r²SCAN gives AlInO₃ (R32, no. 155) (remark: doubtful: it includes the strain energy of another functional's geometry) a formation energy of -2.52 eV per atom.

PBE+U gives SnMnCrO₆ (P4₂nm, no. 102) a formation energy of -1.93 eV per atom.

LDA predicts that Al₃FeY₂ (R-3m, no. 166) (remark: doubtful: it includes the strain energy of another functional's geometry) has a formation energy of -0.41 eV per atom.

GGA-PBEsol predicts that MnCuSb (I-4m2, no. 119) has a formation energy of 0.14 eV per atom.

SevenNet-0 (machine-learned potential) gives TiNbCr2C2 (P4mm) a formation energy of -0.49 eV per atom.

GGA-PBEsol predicts that InAu₂Ag (F-43m, no. 216) has a formation energy of -0.11 eV per atom.

PBE+D3 gives Pb₂Rb₂H₅Br (P4/mmm, no. 123) a formation energy of -0.19 eV per atom.

LAK gives K₂IBr (P4/mmm, no. 123) a formation energy of -1.95 eV per atom.

PBE+D3(BJ) gives ScCuSbCl (R3m, no. 160) a formation energy of -0.67 eV per atom.

GGA-PBE gives Pb₂CaPSb (P3m1, no. 156) a formation energy of -0.43 eV per atom.

LDA gives Bi₅SbTe₆ (P3m1, no. 156) a formation energy of -0.16 eV per atom.

LDA predicts that NbTi₅N₆ (P-3m1, no. 164) has a formation energy of -2.09 eV per atom.

TPSS gives Mo₂BiTlO₆ (Pmm2, no. 25) (remark: doubtful: it includes the strain energy of another functional's geometry) a formation energy of -1.47 eV per atom.

GGA-PBE predicts that TaAlS₄ (Cmmm, no. 65) has a formation energy of -0.94 eV per atom.

TPSS predicts that PtRu₂ (P-62m, no. 189) has a formation energy of 0.06 eV per atom.

GGA-PBEsol gives In₉ScLu₂ (P-3m1, no. 164) (remark: doubtful: it includes the strain energy of another functional's geometry) a formation energy of -0.37 eV per atom.

MS2 predicts that In₂Cu₂Ag₂Au₃ (P3m1, no. 156) (remark: doubtful: it includes the strain energy of another functional's geometry) has a formation energy of -0.09 eV per atom.

GGA-PBEsol predicts that In₆Au₄Rb (P-6m2, no. 187) has a formation energy of -0.27 eV per atom.

MACE-MPA-0 (machine-learned potential) predicts that GaIn₃Te₄ (I-42m, no. 121) has a formation energy of -0.32 eV per atom.

RPBE predicts that SnMnSe₃ (R3, no. 146) (spin-polarized, FM) (remark: doubtful: it includes the strain energy of another functional's geometry) has a formation energy of -0.33 eV per atom.

GGA-PBE gives B₂NP (P3m1, no. 156) a formation energy of -0.23 eV per atom.

GGA-PBEsol predicts that AlCu₂W (Fm-3m, no. 225) has a formation energy of 0.31 eV per atom.

r²SCAN+rVV10 gives Al₃B₅As₈ (Pm, no. 6) (remark: doubtful: it includes the strain energy of another functional's geometry) a formation energy of 0.07 eV per atom.

PET-OMat-S (machine-learned potential) predicts that TiSiC₂ (P3m1, no. 156) has a formation energy of -0.13 eV per atom.